DFT results

Cd2SSe in P3m1, neutral cadmium-site vacancy (next to 4 S), 32 atoms per supercell
functional: GGA-PBEsol
remark: doubtful: the moment doesn't fit the electron count, so bands are partly filled on this k-mesh
net spin moment of the cell: 0.610 μB
largest spin moment on one atom: 0.071 μB

PbSbO2Br in I4mm, neutral antimony-site vacancy, 25 atoms per supercell
functional: GGA-PBE
remark: doubtful
net spin moment of the cell: 0.188 μB
largest spin moment on one atom: 0.011 μB

GaAlAs2 in P1, neutral Al vacancy (site 3 of 3), 24-atom cell
functional: DFT-LDA
remark: doubtful
net spin moment of the cell: 0.000 μB
largest spin moment on one atom: 0.000 μB

SrHfCu10 in P6/mmm, neutral copper-site vacancy (site 3 of 3), 36 atoms per supercell
functional: r²SCAN
remark: doubtful
net spin moment of the cell: 0.003 μB
largest spin moment on one atom: 0.000 μB